Calculated properties

We ran a fit to the RPA's screening (on r²SCAN's bands) on ordered ZnSe0.5S0.5 [P-4m2] and found that its inverse range of the screening is 1.25 Å⁻¹.
We ran a fit to the RPA's screening (on r²SCAN's bands) on KInTe2 [I4/mcm] and found that its inverse range of the screening is 1.13 Å⁻¹.
When scheelite-type CaMoO4 [I41/a] is calculated with a fit to the RPA's screening (on r²SCAN's bands), the inverse range of the screening is 1.42 Å⁻¹.
When tin(IV) selenate [C2/c] is calculated with a fit to the RPA's screening (on r²SCAN's bands), the inverse range of the screening is 1.36 Å⁻¹.
We ran a fit to the RPA's screening (on r²SCAN's bands) on molybdenum dinitride [P-6m2] and found that its inverse range of the screening is 1.56 Å⁻¹.
When ZnSiAsP [Cc] is calculated with a fit to the RPA's screening (on r²SCAN's bands), the inverse range of the screening is 1.24 Å⁻¹.
When Cu2CdSiS4 [Pmn21] is calculated with a fit to the RPA's screening (on r²SCAN's bands), the inverse range of the screening is 1.30 Å⁻¹.
We ran a fit to the RPA's screening (on r²SCAN's bands) on Cs2Te3 [Cmc21] and found that its inverse range of the screening is 1.07 Å⁻¹.
We ran a fit to the RPA's screening (on r²SCAN's bands) on double perovskite Ba2ZnMoO6 and found that its inverse range of the screening is 1.45 Å⁻¹.
We ran a fit to the RPA's screening (on r²SCAN's bands) on Y2SO6 [P212121] and found that its inverse range of the screening is 1.46 Å⁻¹.
We ran a fit to the RPA's screening (on r²SCAN's bands) on BiAlTeO6 [P312] and found that its inverse range of the screening is 1.38 Å⁻¹.
When LiNbO3-type ZnTiO3 [R3c] is calculated with a fit to the RPA's screening (on r²SCAN's bands), the inverse range of the screening is 1.47 Å⁻¹.
We ran a fit to the RPA's screening (on r²SCAN's bands) on Ag2HgSiSe4 [I-42m] and found that its inverse range of the screening is 1.19 Å⁻¹.
We ran a fit to the RPA's screening (on r²SCAN's bands) on Ga5As3S3 [Pmm2] and found that its inverse range of the screening is 1.21 Å⁻¹.
We ran a fit to the RPA's screening (on r²SCAN's bands) on ordered Cd0.5Zn0.5S [P-4m2] and found that its inverse range of the screening is 1.26 Å⁻¹.
When half-Heusler lithium zinc arsenide [F-43m] is calculated with a fit to the RPA's screening (on r²SCAN's bands), the inverse range of the screening is 1.21 Å⁻¹.
When langbeinite-type Rb2Ca2Be3F12 is calculated with a fit to the RPA's screening (on r²SCAN's bands), the inverse range of the screening is 1.40 Å⁻¹.
When Ba5Ga6O14 [Cmc21] is calculated with a fit to the RPA's screening (on r²SCAN's bands), the inverse range of the screening is 1.34 Å⁻¹.
When TlAsF6 [R-3] is calculated with a fit to the RPA's screening (on r²SCAN's bands), the inverse range of the screening is 1.38 Å⁻¹.
We ran a fit to the RPA's screening (on r²SCAN's bands) on half-Heusler TiPtSn and found that its inverse range of the screening is 1.38 Å⁻¹.
When AgMgGaSe3 [Cc] is calculated with a fit to the RPA's screening (on r²SCAN's bands), the inverse range of the screening is 1.18 Å⁻¹.
When CdGe2O5 [P-1] is calculated with a fit to the RPA's screening (on r²SCAN's bands), the inverse range of the screening is 1.44 Å⁻¹.
When wolframite-type indium niobate is calculated with a fit to the RPA's screening (on r²SCAN's bands), the inverse range of the screening is 1.43 Å⁻¹.
When lithium metagermanate [Cmc21] is calculated with a fit to the RPA's screening (on r²SCAN's bands), the inverse range of the screening is 1.38 Å⁻¹.
When ZnAlSbTe [R3m] is calculated with a fit to the RPA's screening (on r²SCAN's bands), the inverse range of the screening is 1.14 Å⁻¹.
When ordered Cd0.8Zn0.2Te [I-4] is calculated with a fit to the RPA's screening (on r²SCAN's bands), the inverse range of the screening is 1.14 Å⁻¹.
We ran a fit to the RPA's screening (on r²SCAN's bands) on Si2TeS2 [Cc] and found that its inverse range of the screening is 1.12 Å⁻¹.
We ran a fit to the RPA's screening (on r²SCAN's bands) on ZrGeTe4 [Cmc21] and found that its inverse range of the screening is 1.21 Å⁻¹.
When KLaSi(CN2)4 [P21212] is calculated with a fit to the RPA's screening (on r²SCAN's bands), the inverse range of the screening is 1.26 Å⁻¹.
When SrMg3SnN4 [Cm] is calculated with a fit to the RPA's screening (on r²SCAN's bands), the inverse range of the screening is 1.31 Å⁻¹.
We ran a fit to the RPA's screening (on r²SCAN's bands) on ordered ZnSe0.2S0.8 [I-4m2] and found that its inverse range of the screening is 1.27 Å⁻¹.
When ScGaO3 [R-3] is calculated with a fit to the RPA's screening (on r²SCAN's bands), the inverse range of the screening is 1.48 Å⁻¹.